G0W0@ωB97X-D3(BJ)//ωB97X-D3(BJ) run on gaseous GeCl3(OSiMe3), name: trichloro(trimethylsiloxy)germane (remark: not checked against measurements) finished: EB of occupied level 12 (numbered from the HOMO, degenerate levels grouped) = 22.4 eV, EB of occupied level 13 (numbered from the HOMO, degenerate levels grouped) = 23.2 eV, EB of occupied level 14 (numbered from the HOMO, degenerate levels grouped) = 25.3 eV, EB of occupied level 15 (numbered from the HOMO, degenerate levels grouped) = 26.4 eV, EB of occupied level 16 (numbered from the HOMO, degenerate levels grouped) = 30.6 eV